Simulation summary

## a Si dangling bond (backed by two Si and one O) near the interface of SiO2 on Si(001), 1.2 Å into the Si from interface 1, total charge -1, reaction: Si-H → H in one of that atom's back bonds
r²SCAN + transition-state theory with a kT/h prefactor results
remark: one path at one site in one model; a carrier stays in the bands, so the reacting atoms have another charge; the same calculation in HSE06 missed its lab check
log10 of the ZPE-corrected forward rate constant in s⁻¹ at 125 °C: -11.5
log10 of the ZPE-corrected forward rate constant in s⁻¹ at 400 °C: -1.3

## SiO2 on Si0.75Ge0.25(001) with the in-plane lattice parameter of the Si0.75Ge0.25 fixed to that of Si, Si dangling bond (backed by two Si and one Ge, a centre of the Pb family) near the interface, 0.9 Å into the Si0.75Ge0.25 from interface 1, total charge 0, reaction: Si-Cl + H2O → Si-OH + HCl
r²SCAN + transition-state theory with a kT/h prefactor results
remark: one path at one site in one model; not checked against measurements
log10 of the ZPE-corrected forward rate constant in s⁻¹ at 125 °C: 4.8
log10 of the ZPE-corrected forward rate constant in s⁻¹ at 400 °C: 8.4
log10 of the reverse-reaction rate per second with zero-point vibrational energy correction, 125 °C: 9.3
log10 of the reverse-reaction rate per second with zero-point vibrational energy correction, 400 °C: 11.0

## •Si≡C3 defect near the SiO2/4H-SiC(11-20) interface, 0.8 Å into the 4H-SiC from interface 2, total charge +1, reaction: Si-H + H on an anion → bare Si + H2
HISS + transition-state theory with a kT/h prefactor results
remark: one path at one site in one model; the H2 is bound to the site; the same calculation in HSE06 missed its lab check
log10 of the ZPE-corrected forward rate constant in s⁻¹ at 125 °C: 0.0
log10 of the ZPE-corrected forward rate constant in s⁻¹ at 400 °C: 5.5
log10 of the reverse-reaction rate per second with zero-point vibrational energy correction, 125 °C: 10.7
log10 of the reverse-reaction rate per second with zero-point vibrational energy correction, 400 °C: 11.8

## vacant O site near the boundary between non-crystalline SiO2 and non-crystalline InGaZnO4 (model 2), 5.4 Å into the amorphous SiO2 from interface 1, total charge 0, reaction: Si-Si + H2S → Si-SH + H-Si
HISS + transition-state theory with a kT/h prefactor results
remark: one path at one site in one model; an end point may not be fully relaxed; not checked against measurements
log10 of the ZPE-corrected forward rate constant in s⁻¹ at 125 °C: -16.9
log10 of the ZPE-corrected forward rate constant in s⁻¹ at 400 °C: -4.5
log10 of the reverse-reaction rate per second with zero-point vibrational energy correction, 125 °C: -10.4
log10 of the reverse-reaction rate per second with zero-point vibrational energy correction, 400 °C: -0.7